DFT results

DFT (r2SCAN) gives AlBe$_4$Cu (space group P6$_3$mc) a magnetization M of 0.00 Bohr magnetons per atom.